{"formula": "alpha-Nb2C", "sg": "No. 62", "case": "Li_i", "xc": "r²SCAN", "E_bind (single Li interstitial) [eV]": -2.89, "insertion voltage for a single Li atom [V]": -2.89, "partial atomic volume of a single added Li atom [Å^3]": 8.8, "change in the cell's net magnetic moment due to a single lithium interstitial [μB]": 0.00}